First-principles data

At the DFT (r2SCAN) level, Fe3HoC2 (space group P6/mmm) shows a density of states within about 0.4 eV of the Fermi level of 0.900 states/eV per atom, a spin polarisation near the Fermi level of -65.78 % and a largest spin moment on one atom of 3.524 μB.